Calculated properties

We ran r2SCAN meta-GGA on Ir substituting for Pb in beta-PbO (Pbcm) (1 in 16) and found that its net magnetic moment of the simulation cell (spin only) is 1 μ_B and its largest on-site spin moment is 0.723 μ_B. When the neutral point defect V_{O} (10-fold site) in rhombohedral strontium plutonium oxide SrPuO4 (R-3m, No. 166) (24-site supercell) is calculated with HSE12s, the net magnetic moment of the simulation cell (spin only) is 10 μ_B and the largest on-site spin moment is 2.755 μ_B. We ran HSE06 hybrid DFT on the point defect Tl_{In} in inverse perovskite InSm3N (1/8 substitution) and found that its net magnetic moment of the simulation cell (spin only) is 128.6 μ_B and its largest on-site spin moment is 5.163 μ_B. When the point defect Sr_{Rb} (6-fold site) in cubic rubidium rhodium hydride Rb3RhH6 (Fm-3m, No. 225) (1/12 substitution) is calculated with TM (remark: doubtful), the net magnetic moment of the simulation cell (spin only) is 0.407 μ_B and the largest on-site spin moment is 0.052 μ_B. We ran DFT (PBEsol) on the neutral point defect V_{Ba} in rhombohedral CuBa2O2F (R-3m, No. 166) (42-site supercell) and found that its net magnetic moment of the simulation cell (spin only) is 2 μ_B and its largest on-site spin moment is 0.210 μ_B. We ran HSE06 hybrid DFT on N substituting for O in Ba2TiSnO6 (Fm-3m) (1 in 24) and found that its net magnetic moment of the simulation cell (spin only) is 1 μ_B and its largest on-site spin moment is 0.721 μ_B. We ran r2SCAN meta-GGA on the point defect S_{Cl} (1-fold site) in monoclinic rubidium palladium mercury chloride Rb2PdHg2Cl8 (C2/m, No. 12) (1/16 substitution) and found that its net magnetic moment of the simulation cell (spin only) is 1 μ_B and its largest on-site spin moment is 0.367 μ_B. When the point defect In_{Cd} in monoclinic cadmium tin zinc oxide CdSnZn2O4 (Pm, No. 6) (1/4 substitution) is calculated with r2SCAN+rVV10 (remark: doubtful: the moment doesn't fit the electron count, so bands are partly filled on this k-mesh), the net magnetic moment of the simulation cell (spin only) is 0.556 μ_B and the largest on-site spin moment is 0.030 μ_B. When the point defect As_{Se} (site 5 of 5) in trigonal Cd3Mg3Se5Te (P3m1, No. 156) (1/20 substitution) is calculated with r2SCAN+D4 (remark: doubtful), the net magnetic moment of the simulation cell (spin only) is 0.929 μ_B. We ran r2SCAN meta-GGA on the point defect Sb_{Hg} in wurtz-stannite HgCu2SiS4 (1/4 substitution) and found that its net magnetic moment of the simulation cell (spin only) is 1 μ_B and its largest on-site spin moment is 0.309 μ_B. When the neutral point defect V_{Cd} in tetragonal beryllium cadmium selenide BeCdSe2 (P-4m2, No. 115) (32-site supercell) is calculated with TASK, the net magnetic moment of the simulation cell (spin only) is 2 μ_B and the largest on-site spin moment is 0.198 μ_B. We ran WC on V substituting for Se in AgGaSe2O8 (C2/m) (1 in 8) (remark: doubtful: the run may have ended in a false, metastable or unconverged electronic or spin state) and found that its net magnetic moment of the simulation cell (spin only) is 0.060 μ_B and its largest on-site spin moment is 0.196 μ_B. We ran AM05 on the point defect Bi_{As} in monoclinic FeLiAs2O7 (C2, No. 5) (1/6 substitution) and found that its net magnetic moment of the simulation cell (spin only) is 15 μ_B and its largest on-site spin moment is 3.923 μ_B. We ran r2SCAN meta-GGA on the point defect Co_{Zn} in ilmenite-type zinc tin trioxide (25% Co substitution) and found that its net magnetic moment of the simulation cell (spin only) is 3 μ_B and its largest on-site spin moment is 2.631 μ_B. We ran DFT (PBEsol) on the neutral point defect Co_{Rh} (next to 2 Co and 10 Rh) in cubic Rh7Co intermetallic (Fm-3m, No. 225) (32-site supercell) (remark: not the ground state; doubtful) and found that its net magnetic moment of the simulation cell (spin only) is 13.73 μ_B. We ran DFT-LDA on a neutral P-on-Ga antisite (site 3 of 3) in InGa5P6 (Pmm2) (24-atom cell) and found that its net magnetic moment of the simulation cell (spin only) is 0.000 μ_B and its largest on-site spin moment is 0.000 μ_B.